Simulation summary

PET-MAD-S 1.6 (machine-learned potential) gives TaNb2N3 in R32 a formation energy of -1.37 eV per atom.
DFT-LDA gives ZnMnGe in P4/nmm (remark: not the ground state; doubtful: it includes the strain energy of another functional's geometry) a formation energy of -0.04 eV per atom.
HSE gives C6H8Cl2N2Pd in P2/c (remark: doubtful: it includes the strain energy of another functional's geometry) a formation energy of -0.26 eV per atom.
DFT-LDA gives TaNiGe in Pnma a formation energy of -0.52 eV per atom.
r²SCAN predicts that B2Al4As5P in P3m1 has a formation energy of -0.27 eV per atom.
PET-OMAD-S (machine-learned potential) predicts that ZrAu4 in I4/m has a formation energy of -0.47 eV per atom.
rMS-RPBEl gives La4InGa3O12 in P-1 (remark: doubtful: it includes the strain energy of another functional's geometry) a formation energy of -2.49 eV per atom.
HSE gives Ti5Ni6Al in Immm a formation energy of -0.39 eV per atom.
rMS-RPBEl predicts that PdTi2Te4 in C2/m (remark: doubtful: it includes the strain energy of another functional's geometry) has a formation energy of -0.65 eV per atom.
DFT-LDA gives TiFePtZn in F-43m (remark: doubtful: it includes the strain energy of another functional's geometry) a formation energy of -0.56 eV per atom.
r²SCAN gives Nb3ZnIn2 in P4/mmm a formation energy of -0.08 eV per atom.
HSE gives Al5PAs2Sb2 in I-4m2 (remark: doubtful: it includes the strain energy of another functional's geometry) a formation energy of -0.47 eV per atom.
BEEF-vdW predicts that Y2Ta2Rh3 in R-3m has a formation energy of -0.42 eV per atom.
r²SCAN predicts that MgCrF5 in C2/c has a formation energy of -3.37 eV per atom.
rVV10 gives C10H8N2O2S in P-1 a formation energy of -0.13 eV per atom.
rev-vdW-DF2 gives HfZrSn2S4Se4 in C2/m a formation energy of -0.93 eV per atom.
SevenNet-0 (machine-learned potential) gives CaCoPt2Ga4 in R-3m a formation energy of -0.59 eV per atom.
GGA-PBEsol predicts that TiNbCo3Al3 in Pmm2 has a formation energy of -0.25 eV per atom.
SevenNet-0 (machine-learned potential) predicts that CaCoNi2Ga4 in R-3m has a formation energy of -0.43 eV per atom.
HSE predicts that Na2InGaS4 in Amm2 has a formation energy of -0.97 eV per atom.
HSE predicts that Sn6Pb5Si5 in P3m1 (remark: doubtful: it includes the strain energy of another functional's geometry) has a formation energy of 0.31 eV per atom.
MS0 gives HfNi2Zn in P4/mmm a formation energy of -0.33 eV per atom.
r²SCAN predicts that BaSr2GaO4F in I4/mcm has a formation energy of -3.08 eV per atom.
r2SCAN+D3(BJ) gives C12H16NiO2S8 in P-1 (remark: doubtful: it includes the strain energy of another functional's geometry) a formation energy of -0.15 eV per atom.
DFT-LDA predicts that CoCu3 in I4/mmm has a formation energy of 0.17 eV per atom.
MACE-MPA-0 (machine-learned potential) gives RePt3S8 in C2/m (remark: doubtful: it includes the strain energy of another functional's geometry) a formation energy of -0.26 eV per atom.
PET-MAD-S 1.6+D3(BJ) (machine-learned potential) predicts that Te2As2Se in R-3m has a formation energy of -0.06 eV per atom.
BEEF-vdW gives Co5Pt2 in C2/m (remark: doubtful: it includes the strain energy of another functional's geometry) a formation energy of -0.02 eV per atom.
HSE gives BaSn2Te3 in P-3m1 (P3m1 chemical order, 17% hetero-pairs) a formation energy of -0.82 eV per atom.
DFT-LDA gives BaMnSb2 in P4/nmm a formation energy of -0.46 eV per atom.
OFR2 gives Ti2Nb2Si3 in R-3m a formation energy of -0.28 eV per atom.
GGA-PBEsol gives Ir4CoAl5 in P4/mmm a formation energy of -0.89 eV per atom.